Calculations on GaAs doped with Si to 1×10¹³ cm⁻³ at a strain of +0.44% with VASP (r²SCAN) yield a binding energy E_b of 24.0 meV, a root-mean-square radius √⟨r²⟩ of 3.97 nm and a freeze-out temp. of 31.9 K.
With effective-mass theory with HSE06 parameters and dopant level, we obtain for InP with 1×10¹⁵ cm⁻³ Cd at +0.6% strain a binding energy E_b of 39.5 meV.
With effective-mass theory with HSE06 parameters and dopant level, we obtain for GaAs doped with Zn to 2×10¹³ cm⁻³ at a strain of +0.55% a binding energy E_b of 21.8 meV and a root-mean-square radius √⟨r²⟩ of 4.30 nm.
Calculations on arsenic-doped silicon (1.3×10¹⁴ cm⁻³) at a strain of +0.315% with VASP (r²SCAN) yield a binding energy E_b of 34.7 meV, a root-mean-square radius √⟨r²⟩ of 3.21 nm and a freeze-out temp. of 49.1 K.
With VASP (PBEsol), we obtain for SiC with 3×10¹³ cm⁻³ P at +0.6% strain a binding energy E_b of 44.0 meV, a root-mean-square radius √⟨r²⟩ of 2.98 nm and a freeze-out temp. of 54.4 K.
Calculations on Al-doped Si (1×10¹⁶ cm⁻³) under a strain of +0.6% with VASP (PBEsol) yield a binding energy E_b of 37.5 meV, a root-mean-square radius √⟨r²⟩ of 2.79 nm and a freeze-out temp. of 103 K.
With VASP (PBEsol), we obtain for Bi-doped Si (5×10¹⁶ cm⁻³) under a strain of −0.08% a binding energy E_b of 47.6 meV, a root-mean-square radius √⟨r²⟩ of 2.42 nm and a freeze-out temp. of 130 K.
With effective-mass theory with HSE06 parameters and dopant level, we obtain for GaP doped with Mg to 2×10¹³ cm⁻³ at a strain of +0.6% a binding energy E_b of 43.5 meV.
Calculations on GaP with 1×10¹⁷ cm⁻³ Zn at +0.165% strain with effective-mass theory with HSE06 parameters and dopant level yield a binding energy E_b of 55.9 meV and a root-mean-square radius √⟨r²⟩ of 2.17 nm.
Calculations on +0.52%-strained InP with Si doping of 1.2×10¹⁵ cm⁻³ with VASP (r²SCAN) yield a binding energy E_b of 73.8 meV, a root-mean-square radius √⟨r²⟩ of 1.60 nm and a freeze-out temp. of 122 K.
With VASP (PBEsol), we obtain for GaAs with 6×10¹⁵ cm⁻³ Be a binding energy E_b of 25.0 meV, a root-mean-square radius √⟨r²⟩ of 4.65 nm and a freeze-out temp. of 64.0 K.
Calculations on GaAs doped with mercury to a concentration of 1.5×10¹⁴ cm⁻³ at a strain of +0.6% with VASP (r²SCAN) yield a binding energy E_b of 31.2 meV, a root-mean-square radius √⟨r²⟩ of 3.11 nm and a freeze-out temp. of 52.8 K.